Computed values

- amorphous HfO₂/monolayer WSe₂ stack, Hf atom (bonded to 6 O at 1.99 to 2.21 Å and 1 Cl at 2.64 Å; bonded to the added Cl; 2.3 Å into the amorphous HfO2 from the interface) at an O dangling bond (backed by two Hf) with Cl in place of the O (charge 0; 0.9 Å into the amorphous HfO2 from the interface) in a stack: r2SCAN ΔSCF on HSE06+D3(BJ) geometries (remark: atoms' shifts narrowly missed their lab check; one small model of the interface; the frozen core made Hf's shifts 21% too large in test molecules) Hf 4f XPS peak shift toward higher binding energy from the average position inside the amorphous HfO₂ before the defect is introduced -0.09 eV
- hexagonal La₂O₃ [P3̄m1, trigonal], nitrogen–hafnium complex (NO–HfLa), charge -2, on the O site with 4 La at 2.37 to 2.45 Å, atom: Hf with 1 N at 2.02 Å and 4 O at 2.07 to 2.23 Å, part of the defect: PBEsol ΔSCF on r2SCAN geometries (remark: such values missed their lab check, which had only other elements; the frozen core may make Hf's shifts 10 to 20% too large) ΔEB(Hf 4f) relative to Hf_La (q = +1) -1.22 eV
- HfO₂/SiO₂/Si(110), Hf atom (bonded to 5 O at 1.87 to 2.10 Å; 3.6 Å from the defect's centre; 4.0 Å into the amorphous HfO2 from the SiO2/HfO2 interface nearest the channel's lower face) at interstitial H (charge +1; 2.4 Å into the amorphous HfO2 from the SiO2/HfO2 interface nearest the channel's lower face) in a stack: HSE06 ΔSCF (remark: atoms' shifts narrowly missed their lab check; one small model of the interface; a final state kept from drawing electrons into an empty level; the frozen core made Hf's shifts 21% too large in test molecules) Hf 4f XPS peak shift toward higher binding energy from the average position inside the amorphous HfO₂ before the defect is introduced -0.31 eV
- monoclinic HfO₂(010) film with Mo(110) top and bottom electrodes and 5.6 × 10¹⁴ cm⁻² of extra oxygen, Hf atom (bonded to 6 O at 2.02 to 2.21 Å and 1 H at 2.15 Å; bonded to the added H; 3.2 Å into the monoclinic HfO2(010) from the electrode's outer plane) at H on O's site (1.8 Å into the monoclinic HfO2(010) from the electrode's outer plane) in a stack: r2SCAN ΔSCF (remark: atoms' shifts narrowly missed their lab check; one small model of the interface; a final state screened by an electron from the metal, up to 1 eV under the poorly screened one; the frozen core made Hf's shifts 21% too large in test molecules) Hf 4f core-level shift (CLS) referenced to the same atom in the defect-free cell 0.10 eV